Computed values

F at the Σ5 (001) twist boundary in face-centred cubic Ir (0.74 nm² per solute atom) was studied in RPBE (remark: the same calculation in r2SCAN missed its lab check), where its segregation energy at the most stable site, relative to a substitutional site in bulk Ir (negative = favorable segregation) equals -1.49 eV.